First-principles data

When PdPtCu6 (No. 123) is calculated with DFT-r2SCAN, the nearest neighbours (Cu–Cu) is 2.60 Å, the nearest neighbours (Pd–Cu) is 2.60 Å and the nearest neighbours (Pt–Cu) is 2.60 Å.
We ran DFT-r2SCAN on Y2Zn2Ge3 (Cmcm) and found that its resistivity times mean free path along worst axis is 62.0 ×10⁻¹⁶ Ω m².